Q: What does PBEsol on HSE06 geometries give for the Vac(N)–O(N) center in AlN (charge -1, spin 1/2, about Cs symmetry, nucleus: Al with 2 N at 2.01 to 2.02 Å and 1 Al at 2.61 Å, with the most spin) (remark: the isotropic part lacks core polarization)?
A: The isotropic ²⁷Al hyperfine coupling a is 6.07 MHz and the axial ²⁷Al hyperfine coupling b (A∥ = a + 2b) is 16.1 MHz.

Q: What does r²SCAN on HSE06 geometries give for the Vac(Al)–C(Al) center in alpha-Al₂O₃ (charge +1, spin 3/2, about C1 symmetry, nucleus: Al with 6 O at 1.89 to 1.95 Å, part of the defect, 3.71 Å from the atom with the most spin) (remark: a state with opposed spins is lower; the ground state is unsure; the isotropic part lacks core polarization)?
A: The isotropic ²⁷Al hyperfine coupling a is -0.17 MHz and the axial ²⁷Al hyperfine coupling b (A∥ = a + 2b) is 0.16 MHz.